1. MgCa2H6 in P-3m1: DFT (LDA) harmonic average of the effective mass of holes over crystal directions 0.333 m0
2. stannic sulfide (SnS2) in Fd-3m: DFT (LDA) (remark: doubtful: it includes the strain energy of another functional's geometry) E_f -0.52 eV per atom [measured: SnS2 (P-3m1): formation enthalpy -153.5 kJ/mol (298 K)]